monoclinic AlIn2PAs2 [Cm, monoclinic], at 1.5 GPa
functional: LDA
average volume per atom: 24.3 A^3/atom

tetragonal PbCdO2 [P4/nmm, tetragonal]
functional: rev-vdW-DF2
average volume per atom: 17.3 A^3/atom